Computed values

the aqueous cleavage of the Ti-N bond of Ti(OH)3-NH2 (a cluster model of the oxidised surface of a nitride of Ti) by HO2⁻ (keeping its O-O bond), 3 further explicit waters, etchant at 1 mol/L, a path on which the metal first binds the new group; r2SCAN-D4/SMD//B3LYP-D4 (remark: this method missed its lab check; the change with temperature is unreliable; the metal has fewer neighbors than in many solids, so may react far more easily than its film; the metal may hold too few waters; ωB97M-V's barriers on metals are below measured ones); log10 of the Eyring rate per bond in s⁻¹ (80 °C, 1 mol/L of etchant) 7.4
aqueous Ti(OH)2F-OTi(OH)3 + HF reaction (Ti–O cleavage, TiO2 cluster model), 3 extra explicit H2O, [etchant] = 1 M, incoming ligand coordinates to the metal first; r2SCAN-D4/SMD//B3LYP-D4 (remark: this method missed its lab check; includes the metal's uptake of water; the metal may hold too few waters; forms with a further bridge, which can be much lower, were left out); Gibbs energy of the reactant complex relative to the separated reactants (25 °C) -10.1 kJ/mol; Gibbs energy of the first transition state relative to the separated reactants (Ti-F forms and H transfer, 25 °C) 6.5 kJ/mol; Gibbs energy of the first intermediate relative to the separated reactants (with the bond whole and a new group other than water on the metal, 25 °C) -40.9 kJ/mol; Gibbs energy of the second transition state relative to the separated reactants (H transfer, 25 °C) -10.8 kJ/mol; Gibbs energy of the second intermediate relative to the separated reactants (with the bond whole and a new group other than water on the metal, 25 °C) -14.0 kJ/mol; Gibbs energy of the third transition state relative to the separated reactants (Ti-O breaks, 25 °C) 7.8 kJ/mol
a-TiO2 (4.1 OH/nm²), MoO2Cl2 adsorbed on a full inhibitor layer of trimethoxy(propyl)silane (bound by Si(nPr)(OMe)3 + H* → SiC5H13O2* + CH4O; 2.0 per nm²), in-plane cell area 1.46 nm², pressure of the gas 10 Pa; transition-state theory on ωB97M-V//r2SCAN+rVV10 (remark: not checked against measurements; one patch of a glass that a learned potential made; with estimated vibrations); log10 of the equilibrium fractional coverage by the intact molecule, ignoring reactions (400 °C) -3.6
a-SiO2 (4.1 OH/nm²), reaction O-H* + InMe3 → O-InMe2* + CH4 (InMe3 = trimethylindium) at a full inhibitor layer of (dimethylamino)trimethylsilane (bound by SiMe3(NMe2) + H* → SiC3H9* + C2H7N; 2.8 per nm²), in-plane cell area 1.45 nm², pressure of the gas 10 Pa; transition-state theory on r2SCAN+rVV10 (remark: not checked against measurements; one patch of a glass that a learned potential made; the slab has a lower form; with estimated vibrations); Arrhenius activation energy of the reaction from the adsorbed state (250 °C) 1.09 eV; log10 of the prefactor of the reaction from the adsorbed state in s⁻¹ (250 °C) 9.5; log10 of the rate constant of the reaction from the adsorbed state in s⁻¹ (250 °C) -1.1; log10 of the reverse rate constant in s⁻¹ (250 °C) -4.1; log10 of the reaction probability per collision (250 °C) -12.6
hydroxylated monoclinic HfO2(-111), with 2.3 terminal OH and 2.3 bridging OH per nm², C atom (in C5H9O2; bonded to 4 C) of reacted tBuCOOH (split into C5H9O2 (on Hf) and H (on O)), coverage 0.76 per nm²; r2SCAN ΔSCF on r2SCAN+rVV10 geometries (remark: its lab check passed, but had no case like this; other products may be lower); core-level C 1s binding energy (from the vacuum level of the adsorbate-free surface, calibrated to one measured line) 290.60 eV
4H-SiC, interstitial arsenic diffusion, path: the lowest for long-range travel within one plane, charge +3; DFT-r2SCAN (remark: not checked against measurements); lowest principal value of the saddle's elastic dipole less the ground state's orientation average (positive if it expands the crystal) -21.9 eV; middle principal value of the saddle's elastic dipole less the ground state's orientation average (positive if it expands the crystal) -15.9 eV; highest principal value of the saddle's elastic dipole less the ground state's orientation average (positive if it expands the crystal) -6.8 eV
non-crystalline SiOCN with 11 atom % H (represented by Si40O40N18C10H14), one HCl molecule, most stable location in one simulation box, center-to-nearest-atom distance in undisturbed glass: 2.79 Å, shortest contact: H···O 1.88 Å; r2SCAN+rVV10 (remark: not checked against measurements; the glass is a bond-switching model; for the intact gas, which may also react with the glass); solution energy (from the free gas, negative if bound) -0.56 eV; zero-point correction to the solution energy 0.05 eV
single Ag dopant replacing a host atom 2.3 Å under the Pt(111) surface; BEEF-vdW on rescaled rev-vdW-DF2 geometries (remark: the same calculation in rev-vdW-DF2 missed its lab check on pure metals); substitution energy (Ag taken from solid Ag, Pt returned to solid Pt) -0.02 eV; segregation energy (from the like site 4.6 Å deep, negative if this site is favored) -0.15 eV
bare AlN(10-10) slab, etch step CHF3(g) → CF2 (near the surface, with no covalent bond to it) + F (on 1 Al) + H (on 1 N) (CHF3 breaking its C-F bond), 0.93 nm² surface cell; r2SCAN+rVV10 (remark: charges from the smooth valence density); Bader charge of the reacting Al atom at the transition state 2.43 e; Bader charge of the reacting N atom at the transition state -2.24 e; Bader charge of the reacting C atom at the transition state 1.46 e; Bader charge of the reacting F atom at the transition state -0.72 e
Ca-Hf co-doped wurtzite Al0.75Sc0.25N with 4.17% Ca and 4.17% Hf on the cation sites, fully relaxed Al32Sc12Hf2Ca2N48 supercell, one special quasi-random structure; DFT-r2SCAN (remark: the same calculation in r2SCAN+rVV10 missed its lab check); optical permittivity perpendicular to c 4.95; optical permittivity along c 5.17
non-crystalline In-Ga oxide of metal composition In:Ga = 1:5, O atom (neighbours Ga at 1.85 Å (which has 4 O), Ga at 1.87 Å (3 O), In at 2.14 Å (6 O); 2.6 Å from the defect) at an O vacancy (charge +1; the missing O was bonded to 3 Ga; nearest metals Ga at 1.5 Å, Ga at 2.4 Å, Ga at 2.7 Å, Ga at 2.8 Å and Ga at 3.1 Å); DFT-r2SCAN (remark: not checked against measurements; a learned potential made the glass; it may ionize in a larger cell; this form is never the stable one in HSE06); isotropic ¹⁷O hyperfine coupling -120 MHz; principal ¹⁷O hyperfine value (smallest in size) -110 MHz; principal ¹⁷O hyperfine value (middle in size) -111 MHz; principal ¹⁷O hyperfine value (largest in size) -138 MHz
amorphous InGaZnO4 (cooled at 270 K/ps), Ga atom (neighbours O at 1.83, 1.84, 1.85 and 1.87 Å; nearest metal Zn at 3.01 Å; 2.47 Å from the defect) at interstitial H (charge +1; as a hydroxyl; nearest metals Ga at 2.5 Å, In at 2.7 Å, Zn at 3.0 Å, In at 3.2 Å and Ga at 3.6 Å); r2SCAN ΔSCF (remark: not checked against measurements; a learned potential made the glass; without the cell's charged background, about 0.2 eV higher per unit of positive charge); core-level Ga 2p binding-energy shift (relative to its element's mean in the defect-free film) 0.28 eV
amorphous phase of In-Ga-Zn-O with 4:2:3 cation stoichiometry, O atom (bonded to 2 In and 2 Zn at 1.93 to 2.38 Å), non-defective cell, melt-quench realization 1; r2SCAN with semicore states (remark: such values missed their lab check; a learned potential made the glass); quadrupole coupling C_Q of ¹⁷O 2.12 MHz
tetragonal AlRe2 (space group I4/mmm, #139), aluminum atoms randomly occupying rhenium lattice sites, 9% of Re sites, equivalent to 6.2 per 100 total lattice sites, no thermal vibrations, isotropic average; r2SCAN + Kubo-Greenwood on PBEsol geometries (remark: not checked against measurements); residual resistivity 180 μΩ cm; residual resistivity per defect concentration 29 μΩ cm per % of sites
breaking of the gallium–oxygen bond by H3PO4 in water in the Ga(OH)2(H2O)–OSn(OH)3 cluster model of indium, gallium, zinc or tin oxide (for example IGZO or ITO), 3 extra explicit H2O, [etchant] = 1 M, incoming ligand coordinates to the metal first; ωB97M-V/SMD//B3LYP-D4 (remark: this method missed its lab check; no saddle was found, so a constrained structure stands in for it; includes the metal's uptake of water; the metal may hold too few waters; forms with a further bridge, which can be much lower, were left out); Gibbs energy of the second transition state relative to the separated reactants (Ga-O breaks, 25 °C) -50.0 kJ/mol
wurtzite GaN (space group P63mc), Ru on Ga's site, net spin 1 μB at charge +2 and 0 μB at charge +1; HSE06 + one-dimensional multiphonon theory (remark: other routes probably dominate; such values missed their lab check badly, and real capture can be far faster); direct multiphonon capture cross-section at 300 K (hole capture at charge +1) 7.8e-20 cm²; direct multiphonon capture cross-section at 150 K (hole capture at charge +1) 1.8e-20 cm²; direct multiphonon capture cross-section at 450 K (hole capture at charge +1) 1.4e-19 cm²; direct multiphonon capture coefficient at 300 K (hole capture at charge +1) 7.9e-13 cm³/s; activation energy of the capture cross-section near 300 K (hole capture at charge +1) 0.04 eV